Simulation summary

Compound  Symmetry  Case  Functional  Remark  Calculated band-gap energy [eV]
Co$_3$PtRh  -  (11$\bar{2}$0) surface slab, ~8 Å thick  HSE06  -  0.00
Ag$_2$CaSe$_4$Si  I222  (100) facet, 7.0 Å thick layer  HISS  doubtful: the cells may differ in a second way, such as a distortion that only some of them made, so their differences needn't come from the stated change  2.45